Computed values

Compound & Symmetry & Theory & Remark & E_form [eV atom⁻¹] & experiment \\
\hline
ScPt₂Ni & P4/mmm, #123 & SevenNet-l3i5 (machine-learned potential) & - & -0.91 & - \\
SiSnO₄ & Cmmm, #65 & r²SCAN & - & -2.23 & - \\
Li2TaNb5O16 & P1 & MACE-MPA-0 (machine-learned potential) & - & -2.75 & - \\
MgZn₅S₃Se₃ & P3m1, #156 & LDA & doubtful: it includes the strain energy of another functional's geometry & -0.85 & - \\
CaCuAs & P6₃/mmc, #194 & RPA@r2SCAN & - & -0.91 & - \\
TlSbF₄ & C2, #5 & r²SCAN & - & -2.32 & - \\
MgAl2ZrO6 & P-3m1 & PBEsol & - & -3.00 & - \\
Ta3Ga & Pmmn & r²SCAN & - & -0.04 & - \\
YNi₂Ga₂C & P4/mmm, #123 & HSE06 & - & -0.34 & - \\
GaAl₄P₃As₂ & R3m, #160 & PBEsol & - & -0.49 & - \\
Ba₃Ga₂WO₉ & P-3m1, #164 & r²SCAN & - & -2.67 & - \\
Sr3SeTe2 & Immm & TPSS & doubtful: it includes the strain energy of another functional's geometry & -1.95 & - \\
Ga₃AlNAs₃ & P3m1, #156 & LDA & doubtful: it includes the strain energy of another functional's geometry & -0.20 & - \\
NaMgRhH₆ & F-43m, #216 & r2SCAN+SOC & - & -0.38 & - \\
Ba₂MgP₂ & Cmc2₁, #36 & r²SCAN & - & -1.20 & - \\
Sn₉Si & R3m, #160 & r²SCAN & - & 0.06 & - \\
monoclinic GaTe & C2/m & rVV10 & - & -0.34 & formation enthalpy = -78.8 kJ/mol, or -0.40835 eV/atom (298 K, calorimetry) \\
PbS2 & Pnnm & HSE06 & - & -0.30 & - \\
YZrC₂ & P4/mmm, #123 & LDA & - & -0.44 & - \\
SnPbGeSi & I2₁2₁2₁, #24 & LAK & doubtful: it includes the strain energy of another functional's geometry & 0.22 & - \\
Ga2AlP2Sb & I-4m2 & LDA & doubtful: it includes the strain energy of another functional's geometry & -0.32 & - \\
Al2Cu2S2TeSe & Cm & HSE06 & - & -0.64 & - \\
RbNa₂BN₂ & I4/mmm, #139 & PET-MAD-S 1.6 (machine-learned potential) & - & -0.67 & - \\
RuNi₈ & I4/mmm, #139 & r²SCAN & - & 0.03 & - \\
GaAlB₂P₄ & Amm2, #38 & PBEsol & - & -0.23 & - \\
Cr₄In & I4/m, #87 & HSE06 & - & 1.11 & - \\
Cd₂Zn₂STe₂Se & Pm, #6 & BEEF-vdW & - & -0.54 & - \\
CaYIr₂Rh₂ & Imm2, #44 & LDA & doubtful: it includes the strain energy of another functional's geometry & -0.62 & - \\
Ag₂YBiTe₄ & P2/m, #10 & AM05 & - & -0.46 & - \\
Mo₃SSe₂Te₃ & P3m1, #156 & rVV10 & - & -0.24 & - \\
Hf₄ZnGa & I422, #97 & AM05 & - & -0.28 & - \\
HfTiN & P4/nmm & HSE06 & - & -1.27 & - \\